{"compound": "MgCu₂HfTe₄", "space_group": "I4̄2m, tetragonal", "method": "rSCAN", "calculated smallest direct gap [eV]": 1.137}